Calculated properties

## In3Ga (Pm-3m, cubic)
LDA results
frequency of the lowest Γ-point optical mode (negative values denote imaginary frequencies): 52.21 cm⁻¹